Computed values

* Ni1 Rh1 Zn4 (space group #12): r2SCAN absorptive part of the interband relative permittivity at 0.5 eV 58, absorptive part of the interband relative permittivity at 0.75 eV 34, absorptive part of the interband relative permittivity at 1 eV 24, absorptive part of the interband relative permittivity at 1.25 eV 19, absorptive part of the interband relative permittivity at 1.5 eV 15, absorptive part of the interband relative permittivity at 2 eV 14
* Ge1 Zn2 Zr1 (space group #139): r2SCAN absorptive part of the interband relative permittivity at 0.5 eV 30, absorptive part of the interband relative permittivity at 0.75 eV 22, absorptive part of the interband relative permittivity at 1 eV 23, absorptive part of the interband relative permittivity at 1.25 eV 27, absorptive part of the interband relative permittivity at 1.5 eV 28, absorptive part of the interband relative permittivity at 2 eV 27
* Bi1 Ge1 Pd1 (space group #12): r2SCAN absorptive part of the interband relative permittivity at 0.5 eV 52, absorptive part of the interband relative permittivity at 0.75 eV 49, absorptive part of the interband relative permittivity at 1 eV 49, absorptive part of the interband relative permittivity at 1.25 eV 42, absorptive part of the interband relative permittivity at 1.5 eV 28, absorptive part of the interband relative permittivity at 2 eV 28
* Au5 Cu6 Ge1 (space group #71): r2SCAN absorptive part of the interband relative permittivity at 0.5 eV 137, absorptive part of the interband relative permittivity at 0.75 eV 69, absorptive part of the interband relative permittivity at 1 eV 35, absorptive part of the interband relative permittivity at 1.25 eV 22, absorptive part of the interband relative permittivity at 1.5 eV 15, absorptive part of the interband relative permittivity at 2 eV 9.6
* Mo1 Ta1 (space group #129): r2SCAN absorptive part of the interband relative permittivity at 0.5 eV 40, absorptive part of the interband relative permittivity at 0.75 eV 37, absorptive part of the interband relative permittivity at 1 eV 38, absorptive part of the interband relative permittivity at 1.25 eV 31, absorptive part of the interband relative permittivity at 1.5 eV 26, absorptive part of the interband relative permittivity at 2 eV 26
* In1 Rb2 Sb2 Sr1 (space group #72): r2SCAN+rVV10 absorptive part of the interband relative permittivity at 0.5 eV 1.3, absorptive part of the interband relative permittivity at 0.75 eV 0.33, absorptive part of the interband relative permittivity at 1 eV 3.1, absorptive part of the interband relative permittivity at 1.25 eV 6.3, absorptive part of the interband relative permittivity at 1.5 eV 5.1, absorptive part of the interband relative permittivity at 2 eV 9.5
* Bi2 Mg1 Sc1 (space group #160): r2SCAN+rVV10 absorptive part of the interband relative permittivity at 0.5 eV 7.4, absorptive part of the interband relative permittivity at 0.75 eV 7.6, absorptive part of the interband relative permittivity at 1 eV 7.8, absorptive part of the interband relative permittivity at 1.25 eV 9.7, absorptive part of the interband relative permittivity at 1.5 eV 16, absorptive part of the interband relative permittivity at 2 eV 18
* ordered Ba0.25Sr0.75Pd2 (space group #160): r2SCAN absorptive part of the interband relative permittivity at 0.5 eV 22, absorptive part of the interband relative permittivity at 0.75 eV 24, absorptive part of the interband relative permittivity at 1 eV 23, absorptive part of the interband relative permittivity at 1.25 eV 25, absorptive part of the interband relative permittivity at 1.5 eV 29, absorptive part of the interband relative permittivity at 2 eV 24
* Na1 Sr2 (space group #139): r2SCAN absorptive part of the interband relative permittivity at 3 eV 1.5, absorptive part of the interband relative permittivity at 5 eV 1.4
* Al8 Au4 Ca1 Si1 (space group #99): r2SCAN absorptive part of the interband relative permittivity at 0.5 eV 96, absorptive part of the interband relative permittivity at 0.75 eV 62, absorptive part of the interband relative permittivity at 1 eV 31, absorptive part of the interband relative permittivity at 1.25 eV 16, absorptive part of the interband relative permittivity at 1.5 eV 11, absorptive part of the interband relative permittivity at 2 eV 5.7
* La2IrGa8 (space group P4/mmm): r2SCAN absorptive part of the interband relative permittivity at 0.5 eV 60, absorptive part of the interband relative permittivity at 0.75 eV 46, absorptive part of the interband relative permittivity at 1 eV 41, absorptive part of the interband relative permittivity at 1.25 eV 41, absorptive part of the interband relative permittivity at 1.5 eV 32, absorptive part of the interband relative permittivity at 2 eV 22
* Mo4 Nb1 (space group #12): r2SCAN absorptive part of the interband relative permittivity at 3 eV 22, absorptive part of the interband relative permittivity at 5 eV 20
* Ca3Ga5 (space group Cmcm): r2SCAN absorptive part of the interband relative permittivity at 0.5 eV 27, absorptive part of the interband relative permittivity at 0.75 eV 23, absorptive part of the interband relative permittivity at 1 eV 24, absorptive part of the interband relative permittivity at 1.25 eV 24, absorptive part of the interband relative permittivity at 1.5 eV 26, absorptive part of the interband relative permittivity at 2 eV 27
* Al1 Cu1 S4 Ti1 (space group #74): r2SCAN absorptive part of the interband relative permittivity at 3 eV 4.3, absorptive part of the interband relative permittivity at 5 eV 5.2
* Nb2RuPd (space group P4/mmm): r2SCAN absorptive part of the interband relative permittivity at 0.5 eV 65, absorptive part of the interband relative permittivity at 0.75 eV 64, absorptive part of the interband relative permittivity at 1 eV 54, absorptive part of the interband relative permittivity at 1.25 eV 42, absorptive part of the interband relative permittivity at 1.5 eV 39, absorptive part of the interband relative permittivity at 2 eV 36
* Au1 Sn2 Sr1 (space group #63): r2SCAN absorptive part of the interband relative permittivity at 3 eV 14, absorptive part of the interband relative permittivity at 5 eV 5.0